Computed values

Pm-3m FeRh(111) on P63/mmc La(0001) was studied in r2SCAN+rVV10, where its work per unit area to separate the interface into two free surfaces equals 3.80 J/m2, its shortest interfacial contact distance equals 2.60 Å and its contact potential difference V_CPD equals 1.19 eV. Within r2SCAN+rVV10, P63/mmc Ti(0001) on I-42d ZnGeP2(110) (remark: this method failed a lab check: work of separation) is found to have a work per unit area to separate the interface into two free surfaces of 3.38 J/m2.